First-principles data

We ran DFT-PBEsol on La4CuAlO8 (C2/m) (+2.4% biaxial strain parallel to (010)) and found that its maximum first-shell bond length around aluminum is 1.836 angstrom and its strain perpendicular to the (010) plane is -1.938 %.
We ran DFT-PBE on ordered In0.5Al0.5N (Pmc21) and found that its maximum first-shell bond length around aluminum is 1.944 angstrom.
We ran r2SCAN+rVV10 on AlB2N3 (Fmm2) and found that its maximum first-shell bond length around aluminum is 1.791 angstrom.
When AuAlTi2O6 (Pmm2) (P = 5 GPa) is calculated with DFT-PBEsol, the maximum first-shell bond length around aluminum is 1.833 angstrom and the volume strain εV is -18.18 %.